Computed values

[HISS] near-interface Ge dangling bond (back bonds: 2 Ge, 1 O) in Al2O3 on Ge(001), 0.3 Å into the Ge from interface 2, the lower (001) face of Ge against Al2O3, total charge 0, reaction: Ge-H + HF → Ge-F + H2 (remark: one path at one site in one model; the products have a lower arrangement; not checked against measurements): final-state energy EFS measured from the neutral passivated site and gas-phase HF at infinite separation = 1.06 eV
[r2SCAN+rVV10] Ir(111) covered by a quarter monolayer of fcc-hollow O in a (2×2) structure, band of the C-C stretch of CH bonded to two C and Ir (mixed with the bend of CH bonded to two C and Ir; the lower in wavenumber of 2 such; one mode per cell) at the reacting site after the step RuCp2 → Ru(C5H5)* + C5H5*, 1.0 nm² cell (remark: not checked against measurements; the product may have lower forms): surface-normal component of the infrared intensity per cell = 0.2 km/mol
[binary-encounter-Bethe (BEB) theory on Hartree-Fock orbitals with an ωB97M-V threshold] gaseous AlF2I, name: difluoroiodoaluminium (remark: this method missed its lab check): peak total electron-impact ionisation cross-section = 8.58 Å²
[r2SCAN ΔSCF] amorphous oxide of Ga and Zn in the atomic ratio 2:1, Ga atom (neighbours O at 1.89, 1.95, 1.95 and 2.03 Å; H at 1.62 Å; nearest metal Ga at 2.76 Å; 1.62 Å from the defect) at an O vacancy holding two H (charge 0; as two H on metals; the missing O was bonded to 2 Ga and 2 Zn; nearest metals Ga at 2.2 Å, Ga at 2.4 Å, Zn at 2.5 Å, Zn at 2.6 Å and Ga at 3.6 Å) (remark: not checked against measurements; a learned potential made the glass): Ga 2p chemical shift in binding energy, referenced to the average of all Ga sites in the defect-free film = -0.66 eV